We ran DFT-r2SCAN on a (10-1)-oriented surface of BiNb3O9 [P21/m] and found that its ionization potential is 6.56 eV. When a (100)-oriented surface of Tl2GeSe3 [P-1] is calculated with r2SCAN+rVV10, the ionization potential is 4.96 eV. We ran DFT-r2SCAN on a (010)-oriented surface of CdZn2Se3 [Cc] and found that its ionization potential is 5.92 eV. We ran DFT-r2SCAN on a (001)-oriented surface of β-BiNbO4 and found that its ionization potential is 7.06 eV. When a (011)-oriented surface of NdGaTe2 [P21/m] is calculated with r2SCAN+rVV10 (remark: 4f levels left out), the ionization potential is 4.78 eV. We ran DFT-r2SCAN on a (110)-oriented surface of ZnCN2 [I-42d] and found that its ionization potential is 6.32 eV. When a (010)-oriented surface of HgZn3O4 [Pmn21] is calculated with DFT-r2SCAN, the ionization potential is 5.90 eV. We ran r2SCAN+rVV10 on a (10-10)-oriented surface of wurtzite InP and found that its ionization potential is 5.35 eV. Measurements on InP (F-43m) find an ionisation energy of 5.75 eV. We ran DFT-r2SCAN on a (100)-oriented surface of rocksalt RbF [Fm-3m] and found that its ionization potential is 6.04 eV. We ran r2SCAN+rVV10 on the (110) surface of Ac3InSe6 [Cmc21] and found that its ionization potential is 4.94 eV. We ran DFT-r2SCAN on a (010)-oriented surface of HgZn2Te3 [Cc] and found that its ionization potential is 5.31 eV. When a (001)-oriented surface of Cu2MgSnS4 [I-42m] is calculated with DFT-r2SCAN, the ionization potential is 5.13 eV. When a (0001)-oriented surface of NiGeTeO6 [P-31c] is calculated with r2SCAN+U, the ionization potential is 7.23 eV. We ran r2SCAN+rVV10 on a (001)-oriented surface of Hg2CdZnS4 [I-42m] and found that its ionization potential is 5.88 eV. When a (100)-oriented surface of AlTaO4 [I41md] is calculated with DFT-r2SCAN, the ionization potential is 7.99 eV. We ran DFT-r2SCAN on the (101) surface of Pb3SiO5 [P21] and found that its ionization potential is 5.34 eV. We ran DFT-r2SCAN on the (0001) surface of In18Mo2ReO36 [P-3] and found that its ionization potential is 5.23 eV. We ran DFT-r2SCAN on the (11-1) surface of BaW2O6 [C2/m] and found that its ionization potential is 4.87 eV. When a (100)-oriented surface of TiTaN3 [Pnma] is calculated with DFT-r2SCAN, the ionization potential is 6.05 eV. We ran r2SCAN+rVV10 on a (01-11)-oriented surface of La2O2Se [P-3m1] and found that its ionization potential is 4.71 eV. We ran DFT-r2SCAN on the (101) surface of Li2PbO3 [C2/c] and found that its ionization potential is 6.12 eV. When a (0001)-oriented surface of ilmenite CdSnO3 [R-3] is calculated with r2SCAN+rVV10, the ionization potential is 6.46 eV. When a (102)-oriented surface of RbNbN2 [Pbca] is calculated with DFT-r2SCAN, the ionization potential is 2.58 eV. When the (010) surface of ZrGeTe4 [Cmc21] is calculated with r2SCAN+D4, the ionization potential is 4.88 eV.